[PBEsol on HSE06 geometries] Si, (Ag_Si–H_i) defect complex, charge -1, spin 1/2, about Cs symmetry, nucleus: Si with 3 Si at 2.31 to 2.32 Å and 1 Ag at 2.36 Å, 4.08 Å from the atom with the most spin (remark: not fully relaxed; rough, as it's sensitive to the k-mesh; the isotropic part lacks core polarization): isotropic ²⁹Si hyperfine coupling a = 7.39 MHz, axial ²⁹Si hyperfine coupling b (A∥ = a + 2b) = -0.67 MHz
[r²SCAN on HSE06 geometries] 4H-SiC, W_Si defect, 4H polytype, charge -1, spin 3/2, on the hexagonal site of Si, about C3v symmetry, nucleus: Si with 4 C at 1.85 to 1.90 Å, 3.13 Å from the atom with the most spin, mean of 3 alike (remark: the isotropic part lacks core polarization): isotropic ²⁹Si hyperfine coupling a = -8.05 MHz, axial ²⁹Si hyperfine coupling b (A∥ = a + 2b) = -0.70 MHz
[DD-PBE0 on HSE06 geometries] beta-Si3N4, (Si_N–Vac_N) defect complex, charge +1, spin 1/2, on the N site with 3 Si at a mean 1.73 Å and the N site with 3 Si at a mean 1.74 Å, about C1 symmetry, nucleus: Si with 1 N at 1.94 Å and 3 Si at 2.17 to 2.22 Å, part of the defect, 3.6 Å from the atom with the most spin (remark: the isotropic part lacks core polarization): isotropic ²⁹Si hyperfine coupling a = 11.2 MHz, axial ²⁹Si hyperfine coupling b (A∥ = a + 2b) = 0.99 MHz